We ran r²SCAN on orthorhombic sodium magnesium trifluoride in Pnma, orthorhombic and found that its computed width of the largest electronic gap close to EF is 8.040 eV and its computed gap between the highest occupied and lowest unoccupied levels is 8.040 eV.